{"formula": "As1 In1 S4", "sg": "I-4", "xc": "vdW-DF-C09", "computed largest energy gap near the Fermi level [eV]": 1.918, "computed energy separation between the highest filled and lowest empty states [eV]": 1.918}
{"formula": "Cr1 K1 O6 Os1", "sg": "P312", "case": "(11-20)-oriented surface, 10.2 Å film", "xc": "LDA", "remark": "not the ground state", "net spin moment [μB per atom]": 0.2}
{"formula": "Hf2 In1 Zn1", "sg": "P4/mmm", "case": "(110)-oriented surface, 8.5 Å film", "xc": "HSE06", "electron work function [eV]": 4.0}
{"formula": "ordered Hg0.5Zn0.5S0.25Te0.75", "sg": "Cm", "case": "(010)-oriented surface, 8.7 Å film", "xc": "HSE06", "electron affinity χ [eV]": 3.9}
{"formula": "LiBiF4", "sg": "I41/a", "case": "(001) surface, 8.4 Å film", "xc": "LDA", "ionisation energy [eV]": 7.7}
{"formula": "AsP5", "case": "neutral P vacancy (site 4 of 5) in a sheet, 30-atom cell, As-rich", "xc": "BEEF-vdW", "energy of formation [eV]": 1.6}
{"formula": "Ag2 Cu1 P1 S4", "sg": "I-4", "case": "(100)-oriented surface, 8.3 Å film", "xc": "PBEsol", "electron affinity χ [eV]": 4.3}
{"formula": "Al2 Nb1 O9 Sr3", "sg": "P-3m1", "case": "neutral Sr vacancy defect (v_Sr) (site 2 of 2), 45-atom cell", "xc": "PBEsol", "DOS near E_F (about ±0.4 eV) [states/eV per atom]": 0.451}